Computed values

We ran LDA on TiSi2O6 [C222, no. 21] (remark: doubtful) and found that its electron effective mass is 3.11 electron masses.

When ordered Ge0.5Si2.5N4 [Pm, no. 6] is calculated with PBE, the electron effective mass is 0.46 electron masses.